We ran RPBE on a lone Co adatom on an Ru-doped Co(0001) surface (1/4 of top-layer sites substituted) (remark: the added element's arrangement is assumed) and found that its distance to the nearest Co atom (at its lowest site) is 2.28 Å, its height above the clean surface's outermost atom (at its lowest site) is 1.62 Å, its Bader charge (at its lowest site) is 0.11 e and its magnitude of its Hirshfeld spin moment (at its lowest site) is 2.15 μB.